DFT results

Calculations on TlZnAsSe3 (P21/m) with r2SCAN+rVV10 yield a nearest-neighbour As–Se distance of 2.43 Å, a nearest-neighbour Zn–Se distance of 2.46 Å and a nearest-neighbour Tl–Se distance of 3.22 Å.
With DFT (r2SCAN), we obtain for RuSnSbO6 (P42nm) a nearest-neighbour Sb–O distance of 2.00 Å, a nearest-neighbour Ru–O distance of 2.02 Å and a nearest-neighbour Sn–O distance of 2.05 Å.
With DFT (r2SCAN), we obtain for Ga9Rh3Zr2 (Cmcm) a nearest-neighbour Rh–Ga distance of 2.49 Å and a nearest-neighbour Zr–Ga distance of 2.92 Å.
With DFT (r2SCAN), we obtain for BaSrTi2OSe2F2 (I4mm) a nearest-neighbour Ti–O distance of 2.08 Å, a nearest-neighbour Sr–F distance of 2.49 Å, a nearest-neighbour Ba–F distance of 2.63 Å and a nearest-neighbour Ti–Se distance of 2.74 Å.
With r2SCAN+rVV10, we obtain for Bi3Pt (Im-3) a nearest-neighbour Pt–Bi distance of 2.77 Å.
With r2SCAN+rVV10, we obtain for RbTl2BrF2 (P21/m) a nearest-neighbour Tl–F distance of 2.38 Å, a nearest-neighbour Rb–F distance of 2.72 Å and a nearest-neighbour Tl–Br distance of 3.08 Å.
Calculations on Cr2Ag5F12 (C2/m) with r2SCAN+U yield a nearest-neighbour Cr–F distance of 1.87 Å and a nearest-neighbour Ag–F distance of 2.14 Å.
With r2SCAN+rVV10, we obtain for ZrUCsTe5 (Pmma) a nearest-neighbour Zr–Te distance of 2.89 Å, a nearest-neighbour U–Te distance of 3.13 Å, a shortest Te–Te distance of 3.15 Å and a nearest-neighbour Cs–Te distance of 3.90 Å.
Calculations on MnCaP2 (Pnma) with DFT (r2SCAN) yield a shortest P–P distance of 2.35 Å, a nearest-neighbour Mn–P distance of 2.40 Å and a nearest-neighbour Ca–P distance of 2.88 Å.
With DFT (r2SCAN), we obtain for ZrMoZn (R-3m) a shortest Zn–Zn distance of 2.59 Å, a shortest Mo–Mo distance of 2.61 Å, a nearest-neighbour Mo–Zn distance of 2.66 Å and a nearest-neighbour Zr–Zn distance of 3.02 Å.
Calculations on MnBaSe2 (P21/c) with r2SCAN+rVV10 yield a nearest-neighbour Mn–Se distance of 2.45 Å and a nearest-neighbour Ba–Se distance of 3.19 Å.
Calculations on Sb8S3 (R-3m) with r2SCAN+rVV10 yield a nearest-neighbour Sb–S distance of 2.73 Å and a shortest Sb–Sb distance of 2.87 Å.
Calculations on Ga2Mn3Dy3Si (P-62m) with DFT (r2SCAN) yield a nearest-neighbour Mn–Si distance of 2.63 Å, a nearest-neighbour Mn–Ga distance of 2.80 Å and a nearest-neighbour Dy–Si distance of 2.95 Å.
Calculations on Pu2ThCs3Se6 (C2/m) with r2SCAN+rVV10 yield a nearest-neighbour Th–Se distance of 2.93 Å, a nearest-neighbour Pu–Se distance of 2.99 Å and a nearest-neighbour Cs–Se distance of 3.58 Å.
Calculations on Pt3Ca2O8 (C2/m) with DFT (r2SCAN) yield a nearest-neighbour Pt–O distance of 1.99 Å and a nearest-neighbour Ca–O distance of 2.28 Å.
With DFT (r2SCAN), we obtain for Rh2RaO6 (P-31m) a nearest-neighbour Rh–O distance of 1.94 Å and a nearest-neighbour Ra–O distance of 2.75 Å.